Calculated properties

r²SCAN gives the (116) YPd<sub>5</sub>Hg<sub>2</sub> surface (space group I4/mmm, No. 139) a work function of 4.24 eV.
r²SCAN predicts that the (100) NbAl surface (space group Cmmm, No. 65) has a work function of 4.05 eV.
r²SCAN predicts that the (10-10) surface of Pa2AlC (space group P63/mmc) has a work function of 2.93 eV.
r²SCAN gives the (111) Ti<sub>4</sub>Ru<sub>3</sub>Pt surface (space group Pmmm, No. 47) a work function of 3.97 eV.